HfSSe/HfS2 heterobilayer (HfSSe on top, S-Hf-Se from the bottom) with the top layer slid 1/6 of the long cell diagonal from AbC CaB stacking, site labels read bottom to top with capitals for anions, layers strained to one common lattice, AbC AbC stacking at 1/3; r2SCAN+rVV10 (remark: not checked against measurements); energy difference ΔE from the AbC AbC configuration 46.83 meV per unit cell; vertical distance between the nearest atomic planes of adjacent layers 3.357 Å; ΔV (top vacuum − bottom vacuum) -34.7 mV
a bilayer of HfSSe (Se-Hf-S from the bottom) on HfSSe (S-Hf-Se from the bottom) in AbC CaB stacking, sites lettered from the bottom, anions in capitals; rev-vdW-DF2 (remark: not checked against measurements; sensitive to the choice of valence shells); energy difference ΔE from the AbC AbC configuration 84.68 meV per unit cell; vertical distance between the nearest atomic planes of adjacent layers 3.644 Å